Computed values

Calculations on Ga3PAsSb (P3m1) (P3m1 order with 17% unlike pairs) with PET-MAD-S 1.6 (machine-learned potential) yield an atomic volume of 23.9 Å^3/atom.
With PBEsol, we obtain for cubic CsTaO3 an atomic volume of 13.8 Å^3/atom.
Calculations on In2ZrI6 (P-31m) (at 3 GPa) with rev-vdW-DF2 yield an atomic volume of 35.7 Å^3/atom.
With PBEsol, we obtain for NbPdSi (Imma) an atomic volume of 14.6 Å^3/atom.